Calculated properties

With r²SCAN, we obtain for Li2TlBiO4 (I-42m) a ΔH_f of -1.4 eV/atom.
With RPA@r²SCAN, we obtain for NbMo3C2N2 (No. 164) (remark: doubtful: it includes the strain energy of another functional's geometry) a ΔH_f of -0.4 eV/atom.
With r²SCAN+D3(BJ), we obtain for Y3TaS7 (No. 63) (remark: doubtful: it includes the strain energy of another functional's geometry) a ΔH_f of -2.0 eV/atom.
With HSE06, we obtain for Ag3Al (No. 166) a ΔH_f of 0.0 eV/atom.
Calculations on W2TaSi2C5 (No. 156) with BLYP (remark: doubtful: it includes the strain energy of another functional's geometry) yield a ΔH_f of 0.1 eV/atom.
Calculations on Ti3Pt3Ge2Si (No. 156) with r²SCAN yield a ΔH_f of -1.0 eV/atom.
Calculations on AgGa3As2Se2 (No. 115) with r²SCAN+D3(BJ)-ATM yield a ΔH_f of -0.5 eV/atom.
Calculations on NaBa2SbO (No. 123) with LDA (remark: doubtful: it includes the strain energy of another functional's geometry) yield a ΔH_f of -1.6 eV/atom.
Calculations on BaZn3Al4 (P4/mmm) with r²SCAN yield a ΔH_f of -0.2 eV/atom.
With PET-MAD-S 1.6 (machine-learned potential), we obtain for W2RuPt (No. 123) a ΔH_f of -0.2 eV/atom.
Calculations on TlAlCl2F4 (No. 12) with GGA-PBEsol yield a ΔH_f of -2.1 eV/atom.
With PET-OMat-S (machine-learned potential), we obtain for Pt2Au (No. 139) a ΔH_f of 0.0 eV/atom.